Computed values

Si2 Ti1 in Fddd, orthorhombic, substrate-free layer, 0.64 nm thick, parallel to the (001) plane, a < b < c setting, 3 atomic layers thick, ordered N adlayer on the top surface at 5.1 atoms/nm², T = 300 K, transport along [1-10] | RPBE on rescaled r2SCAN geometries (remark: not checked against measurements) | ballistic conductance per width: 2.37 G₀/nm | ballistic conductance per cross-sectional area: 0.284 ×10¹⁵ S/m² | ratio to the bulk's ballistic conductance per area: 0.464 | ratio to the bulk's conductivity (at the same constant relaxation time): 0.215 | ratio to the clean film's ballistic conductance (along the same crystal direction): 0.538
isolated neutral Ru–Ba atom pair, state: lowest found, energy reference: free atoms | scalar-relativistic PBE0 (remark: not checked against measurements) | interaction energy (0.35 Å apart): 9052.5 eV | interaction energy (0.4 Å apart): 6259.9 eV | interaction energy (0.45 Å apart): 4520.0 eV | interaction energy (0.5 Å apart): 3347.3 eV | interaction energy (0.6 Å apart): 1892.8 eV | interaction energy (0.7 Å apart): 1092.8 eV
4H-SiC, pair made of the H interstitial and the H interstitial, overall spin moment 1 μB when the defect charge is -1, 0 μB when it is -2 | HISS (remark: one charge is never the lowest (negative U); the pair isn't bound at some charges; such barriers missed their lab check, and real ones can be far lower) | classical capture barrier from the configuration-coordinate curves (electron capture at charge -1): 0.27 eV | Marcus capture barrier (electron capture at charge -1): 0.31 eV | Marcus capture barrier (hole capture at charge -2): 0.31 eV
clean copper (111) surface, bis(ethylcyclopentadienyl)ruthenium adsorbed on a full inhibitor layer of butanethiol (bound by BuSH → C4H9S* + ½ H2; 6.1 per nm²), less one molecule per cell,, A = 1.48 nm² per cell | transition-state theory on r2SCAN+rVV10 (remark: not checked against measurements; with estimated vibrations) | Arrhenius activation energy of molecular desorption (250 °C): 0.66 eV | log10 of the prefactor of molecular desorption in s⁻¹ (250 °C): 18.2 | log10 of the rate constant of molecular desorption in s⁻¹ (150 °C): 10.4 | log10 of the rate constant of molecular desorption in s⁻¹ (250 °C): 11.9 | log10 of the rate constant of molecular desorption in s⁻¹ (350 °C): 12.9